DFT results

aqueous conversion of [Bi(C6H5N3)(H2O)8]³⁺ (tricapped trigonal prismatic, singlet, ligand bound by 1 ring N, protonated at ring N) to [Bi(C6H5N3)(H2O)6]³⁺ (capped trigonal prismatic, singlet, ligand bound by 1 ring N, protonated at ring N), balanced by liquid water; ligand, in any protonation state: benzotriazole; ωB97M-V/SMD//B3LYP-D4 with no outer waters (remark: not checked against measurements); ΔG⦵ at 25 °C 5.9 kJ mol⁻¹
aqueous conversion of [Zn(C4H5O6)(H2O)4]⁺ (octahedral, singlet, ligand bound by 1 alcohol OH and 1 carboxyl O, protonated at alcohol O, carboxyl O and coordinated alcohol O) to [Zn(C4H5O6)(H2O)5]⁺ (octahedral, singlet, ligand bound by 1 carboxyl O, protonated at alcohol O ×2 and carboxyl O), balanced by liquid water; ligand, in any protonation state: L-tartrate; PBE0-D3(BJ)/SMD//B3LYP-D4 with no outer waters (remark: not checked against measurements); ΔG⦵ at 25 °C 6.1 kJ mol⁻¹
the aqueous conversion of [TeO(C2O4)(OH)3]⁻ (distorted octahedral, singlet, ligand bound by 2 carboxyl O) to [Te(C2O4)(OH)5]⁻ (octahedral, singlet, ligand bound by 1 carboxyl O), balanced by liquid water; ligand, in any protonation state: oxalate; r2SCAN-D4/SMD//B3LYP-D4 with no outer waters (remark: not checked against measurements); ΔG⦵ at 25 °C 12.3 kJ mol⁻¹
aqueous conversion of [Fe(OH)3(H2O)3] (distorted octahedral, sextet) to [Fe(OH)3(H2O)2] (trigonal bipyramidal, sextet), balanced by liquid water; PBE0-D3(BJ)/SMD//B3LYP-D4 with no outer waters (remark: not checked against measurements); ΔG⦵ at 25 °C -15.7 kJ mol⁻¹
aqueous conversion of [Si(C2H3O2)(OH)4]⁻ (trigonal bipyramidal, singlet, ligand bound by 1 carboxyl O) to [SiO(C2H3O2)(OH)2]⁻ (tetrahedral, singlet, ligand bound by 1 carboxyl O), balanced by liquid water; ligand, in any protonation state: acetate; r2SCAN-D4/SMD//B3LYP-D4 with no outer waters (remark: not checked against measurements); ΔG⦵ at 25 °C 17.0 kJ mol⁻¹
aqueous conversion of [Al(C6H13NO4)(OH)(H2O)4]²⁺ (octahedral, singlet, ligand bound by 1 carboxyl O, protonated at alcohol O ×2 and amine N) to [Al(C6H12NO4)(H2O)3]²⁺ (octahedral, singlet, ligand bound by 1 alcohol OH, 1 amine N and 1 carboxyl O, protonated at alcohol O and coordinated alcohol O), balanced by liquid water; ligand, in any protonation state: bicinate; LC-ωPBE-D3(BJ)/SMD//B3LYP-D4 with no outer waters (remark: not checked against measurements); ΔG⦵ at 25 °C -10.6 kJ mol⁻¹
aqueous conversion of [Ce(O2)(H2O)6]²⁺ (dodecahedral, singlet, ligand bound by 2 O) to [Ce(O2)(H2O)7]²⁺ (tricapped trigonal prismatic, singlet, ligand bound by 2 O), balanced by liquid water; ligand, in any protonation state: peroxide; ωB97M-V/SMD//B3LYP-D4 with 12 explicit outer waters and a learned potential's vibrations (remark: not checked against measurements; unsure by about 10 kJ/mol); ΔG⦵ at 25 °C 11.0 kJ mol⁻¹
aqueous conversion of [Ca(C2H3O2)(H2O)6]⁺ (dodecahedral, singlet, ligand bound by 2 carboxyl O) to [Ca(C2H3O2)(H2O)5]⁺ (pentagonal bipyramidal, singlet, ligand bound by 2 carboxyl O), balanced by liquid water; ligand, in any protonation state: acetate; r2SCAN-D4/SMD//B3LYP-D4 with no outer waters (remark: not checked against measurements); ΔG⦵ at 25 °C -1.4 kJ mol⁻¹
the aqueous conversion of [Sc(C2H6O7P2)(H2O)5]⁺ (capped octahedral, singlet, ligand bound by 2 phosphoryl O, protonated at alcohol O and phosphoryl O ×2) to [Sc(C2H6O7P2)(H2O)5]⁺ (pentagonal bipyramidal, singlet, ligand bound by 2 phosphoryl O, protonated at alcohol O and phosphoryl O ×2), ligand, in any protonation state: 1-hydroxyethane-1,1-diphosphonate; ωB97M-V/SMD//B3LYP-D4 with 12 explicit outer waters and a learned potential's vibrations (remark: not checked against measurements; unsure by about 10 kJ/mol); ΔG⦵ at 25 °C 17.0 kJ mol⁻¹
aqueous conversion of [NiF3(OH)(H2O)2]²⁻ (distorted octahedral, triplet) to [NiF3(OH)(H2O)]²⁻ (square pyramidal, triplet), balanced by liquid water; ωB97M-V/SMD//B3LYP-D4 with no outer waters (remark: not checked against measurements; a species may have a lower form); ΔG⦵ at 25 °C -2.6 kJ mol⁻¹
aqueous conversion of [Hf(O2)(OH)3(H2O)2]⁻ (distorted pentagonal bipyramidal, singlet, ligand bound by 2 O) to [Hf(HO2)(OH)4(H2O)]⁻ (octahedral, singlet, ligand bound by 1 O, protonated at O), balanced by liquid water; ligand, in any protonation state: peroxide; ωB97M-V/SMD//B3LYP-D4 with no outer waters (remark: not checked against measurements); ΔG⦵ at 25 °C 5.9 kJ mol⁻¹
aqueous conversion of [Ga(H2NSO3)(H2O)5]²⁺ (octahedral, singlet, ligand bound by 1 sulfuryl O) to [Ga(H2NSO3)(H2O)5]²⁺ (octahedral, singlet, ligand bound by 1 amide N), ligand, in any protonation state: sulfamate; LC-ωPBE-D3(BJ)/SMD//B3LYP-D4 with no outer waters (remark: not checked against measurements); ΔG⦵ at 25 °C 5.4 kJ mol⁻¹
the aqueous conversion of [Ti(C2O4)(OH)2(H2O)2] (distorted octahedral, singlet, ligand bound by 2 carboxyl O) to [TiO(C2O4)(H2O)4] (pentagonal bipyramidal, singlet, ligand bound by 2 carboxyl O), balanced by liquid water; ligand, in any protonation state: oxalate; LC-ωPBE-D3(BJ)/SMD//B3LYP-D4 with no outer waters (remark: not checked against measurements); ΔG⦵ at 25 °C 25.9 kJ mol⁻¹
aqueous conversion of [B(C3H3O4)(OH)2(H2O)] (tetrahedral, singlet, ligand bound by 1 carboxyl O, protonated at carboxyl O) to [B(C3H2O4)(OH)] (trigonal planar, singlet, ligand bound by 2 carboxyl O), balanced by liquid water; ligand, in any protonation state: malonate; PBE0-D3(BJ)/SMD//B3LYP-D4 with no outer waters (remark: not checked against measurements); ΔG⦵ at 25 °C -10.3 kJ mol⁻¹
the aqueous conversion of [Ce(O2)(H2O)6]²⁺ (distorted dodecahedral, singlet, ligand bound by 2 O) to [Ce(O2)(H2O)5]²⁺ (pentagonal bipyramidal, singlet, ligand bound by 2 O), balanced by liquid water; ligand, in any protonation state: peroxide; ωB97M-V/SMD//B3LYP-D4 with no outer waters (remark: not checked against measurements; a structure keeps a stray imaginary mode); ΔG⦵ at 25 °C 13.8 kJ mol⁻¹
the aqueous conversion of [Ce(SO4)(H2O)7]⁺ (dodecahedral, doublet, ligand bound by 1 sulfuryl O) to [Ce(SO4)(H2O)8]⁺ (tricapped trigonal prismatic, doublet, ligand bound by 1 sulfuryl O), balanced by liquid water; ligand, in any protonation state: sulfate; r2SCAN-D4/SMD//B3LYP-D4 with no outer waters (remark: not checked against measurements; Ce's f orbital was held fixed, which can move it by several kJ/mol); ΔG⦵ at 25 °C 1.3 kJ mol⁻¹
aqueous conversion of [CdCl2(OH)(H2O)2]⁻ (trigonal bipyramidal, singlet) to [CdCl2(OH)(H2O)]⁻ (tetrahedral, singlet), balanced by liquid water; LC-ωPBE-D3(BJ)/SMD//B3LYP-D4 with no outer waters (remark: not checked against measurements); ΔG⦵ at 25 °C -2.1 kJ mol⁻¹
aqueous conversion of [Ce(H3SiO4)(H2O)7]³⁺ (square antiprismatic, singlet, ligand bound by 1 O, protonated at O ×3) to [Ce(H3SiO4)(H2O)6]³⁺ (capped octahedral, singlet, ligand bound by 1 O, protonated at O ×3), balanced by liquid water; ligand, in any protonation state: silicate; LC-ωPBE-D3(BJ)/SMD//B3LYP-D4 with no outer waters (remark: not checked against measurements); ΔG⦵ at 25 °C 7.9 kJ mol⁻¹
aqueous conversion of [Sb(C2H4NO2)(OH)2(H2O)] (roughly square pyramidal, singlet, ligand bound by 1 amine N and 1 carboxyl O) to [Sb(C2H5NO2)(OH)3] (seesaw, singlet, ligand bound by 1 carboxyl O, protonated at amine N), balanced by liquid water; ligand, in any protonation state: glycinate; r2SCAN-D4/SMD//B3LYP-D4 with no outer waters (remark: not checked against measurements); ΔG⦵ at 25 °C -9.8 kJ mol⁻¹
the aqueous conversion of [Fe(C2O4)(H2O)4] (octahedral, quintet, ligand bound by 2 carboxyl O) to [Fe(C2O4)(H2O)3] (trigonal bipyramidal, quintet, ligand bound by 2 carboxyl O), balanced by liquid water; ligand, in any protonation state: oxalate; LC-ωPBE-D3(BJ)/SMD//B3LYP-D4 with no outer waters (remark: not checked against measurements); ΔG⦵ at 25 °C 7.4 kJ mol⁻¹
aqueous conversion of [CeF4(OH)(H2O)]²⁻ (octahedral, doublet) to [CeF4(OH)]²⁻ (trigonal bipyramidal, doublet), balanced by liquid water; ωB97M-V/SMD//B3LYP-D4 with 12 explicit outer waters and a learned potential's vibrations (remark: not checked against measurements; unsure by about 10 kJ/mol); ΔG⦵ at 25 °C 15.0 kJ mol⁻¹
aqueous conversion of [NiF2(H2O)4] (octahedral, triplet) to [NiF2(H2O)3] (square pyramidal, triplet), balanced by liquid water; PBE0-D3(BJ)/SMD//B3LYP-D4 with no outer waters (remark: not checked against measurements); ΔG⦵ at 25 °C 9.2 kJ mol⁻¹
aqueous conversion of [Cu(H2NSO3)(H2O)3] (roughly tetrahedral, singlet, ligand bound by 1 amide N) to [Cu(H2NSO3)(H2O)] (linear, singlet, ligand bound by 1 amide N), balanced by liquid water; ligand, in any protonation state: sulfamate; PBE0-D3(BJ)/SMD//B3LYP-D4 with no outer waters (remark: not checked against measurements); ΔG⦵ at 25 °C -7.1 kJ mol⁻¹
the aqueous conversion of [AlF3(H2O)3] (octahedral, singlet) to [AlF3(H2O)2] (trigonal bipyramidal, singlet), balanced by liquid water; r2SCAN-D4/SMD//B3LYP-D4 with no outer waters (remark: not checked against measurements); ΔG⦵ at 25 °C 4.2 kJ mol⁻¹